DFT results

## PF3(a) → PF2(a) + F(a) on the Si-terminated (111) face of CoSi2
rev-vdW-DF2 results
d(F–P) at the transition state for the bond being cleaved: 1.92 Å
transition-state imaginary-mode wavenumber with immobile slab atoms, sign dropped: 256 cm-1
net adsorbate charge at the transition state from Bader analysis: -0.55 e
zero-point energy correction to the forward activation energy: -0.04 eV

## the reaction PF* → F* + P* on Ni-terminated δ-Ni2Si(100) (axes b < a < c)
rev-vdW-DF2 results
d(F–P) at the transition state for the bond being cleaved: 1.95 Å
transition-state imaginary-mode wavenumber with immobile slab atoms, sign dropped: 229 cm-1
net adsorbate charge at the transition state from Bader analysis: -0.52 e
zero-point energy correction to the forward activation energy: -0.03 eV